{"compound": "CdZnCu4O8", "space_group": "F-43m, No. 216", "method": "MN15-L", "max. atomic spin moment ms [μB]": 0.935}
{"compound": "iron(II) fluoride", "space_group": "C2/m, No. 12", "system": "(110) surface plane, 9.2 Å thick film", "method": "WC", "remark": "not the ground state", "max. atomic spin moment ms [μB]": 3.781}
{"compound": "copper(II) tantalate", "space_group": "P-1, No. 2", "system": "(001) surface plane, 5.9 Å thick film", "method": "r2SCAN+SOC", "remark": "not the ground state", "max. atomic spin moment ms [μB]": 0.687, "largest orbital moment magnitude on any atom [μB]": 0.036}
{"compound": "MoMgF6", "space_group": "P-31c, No. 163", "system": "vanadium incorporated on the Mo sublattice, 1 out of 6", "method": "r2SCAN+rVV10", "remark": "doubtful: the run may have ended in a false, metastable or unconverged electronic or spin state", "max. atomic spin moment ms [μB]": 1.247}
{"compound": "MoNa2F6", "space_group": "P-31m, No. 162", "method": "r2SCAN+D3(BJ)-ATM", "max. atomic spin moment ms [μB]": 1.290}
{"compound": "CuCoLa2O6", "space_group": "R-3, No. 148", "system": "(11-20) surface plane, 10.9 Å thick film", "method": "r2SCAN+rVV10", "remark": "doubtful", "max. atomic spin moment ms [μB]": 2.188}
{"compound": "BiGdO4", "space_group": "P2_1/c, No. 14", "system": "(001) surface plane, 3.9 Å thick film", "method": "r2SCAN", "max. atomic spin moment ms [μB]": 6.899}
{"compound": "ReTl2Cl2Br4", "space_group": "C2/m, No. 12", "system": "(110) surface plane, 11.5 Å thick film", "method": "PBEsol", "remark": "not the ground state", "max. atomic spin moment ms [μB]": 1.852}
{"compound": "BiGdO3", "space_group": "Cm, No. 8", "method": "MS1", "max. atomic spin moment ms [μB]": 6.819}
{"compound": "RuTlCs2F6", "space_group": "Fm-3m, No. 225", "system": "(110) surface plane, 9.8 Å thick film", "method": "HSE06", "max. atomic spin moment ms [μB]": 0.741}
{"compound": "Fe2SrBaO6", "space_group": "P4/mmm, No. 123", "method": "HSEsol", "max. atomic spin moment ms [μB]": 3.703}
{"compound": "CaNi2RuO6", "space_group": "R3", "system": "neutral He interstitial, 40-atom cell", "method": "TM", "remark": "doubtful", "max. atomic spin moment ms [μB]": 1.743}